Calculated properties

We ran r2SCAN+U on a neutral O-site vacancy (V_{O}) in tetragonal Sr5Mn5O13 (P4/m) (Wyckoff 1c, x = 0.5, y = 0.5, z = 0, oxygen-rich) and found that its change in total magnetic moment is 0.0 μ_B.
When trigonal Ca3Mg2Cu2As4(10-11) surface (P-3m1) (outermost layer As, subsurface Ca, from the bulk band edges) is calculated with r2SCAN meta-GGA, the electron affinity χ is 3.05 eV.
We ran r2SCAN meta-GGA on monoclinic Y2Mo4O15(100) surface (P2_1/c) (outermost layer a half-occupied layer of O, subsurface O and MoO) and found that its surface energy γ is 0.41 J/m².
When a F-on-Se substitution (F_{Se}) in tetragonal Ag2GaAlSe4 (I-4) (under the most favorable growth conditions for the defect) is calculated with r2SCAN+rVV10 with HSE06 band edges, the formation energy (charge +1, Fermi level at VBM) is 1.18 eV and the formation energy (charge -1, Fermi level at VBM) is 3.35 eV.
When a N-on-O substitution (N_{O}) in hexagonal SrHfSi3O9 (P-6c2) (Wyck. 6k, x/a = 0.42, y/b = 0.29, z/c = 0.25) is calculated with HSE06 hybrid DFT (remark: further charges may be stable), the transition level ε(0/−) measured from the VBM is 2.66 eV and the transition level ε(0/−) measured down from the CBM is 3.89 eV.
We ran r2SCAN meta-GGA on orthorhombic LaCuGe2 (Cmcm) and found that its ΔHf is -0.68 eV per atom.
When the H interstitial (H_{i}) in orthorhombic Mg2GeO4 (magnesium orthogermanate) (Imma) is calculated with r2SCAN with HSE06 band edges, the unpaired-electron count n_unp at a net charge of +1 is 0.00, the unpaired-electron count n_unp at a net charge of 0 is 1 and the unpaired-electron count n_unp at a net charge of -1 is 0.00.
We ran HSE06 hybrid DFT on an O-on-P substitution (O_{P}) in cubic Ga4As3P (P-43m) and found that its transition level ε(+/−) measured from the VBM is 1.15 eV and its transition level ε(+/−) measured down from the CBM is 0.52 eV.